We ran r²SCAN+rVV10 on polar orthorhombic (Pca21) Hf0.75Zr0.25O2 with Ga on 12.5% of the cation sites and compensating vacancies on 3.12% of the O sites (stress-free, one quasi-random Hf21Zr7Ga4O62 cell, single domain, axis 1 the long one and 3 along the polarization as counted from fluorite) (remark: not checked against measurements) and found that its elastic tensor component C11 is 319 GPa, its elastic tensor component C22 is 370 GPa, its elastic tensor component C33 is 374 GPa, its elastic tensor component C23 is 127 GPa, its elastic tensor component C13 is 94 GPa and its elastic tensor component C12 is 123 GPa.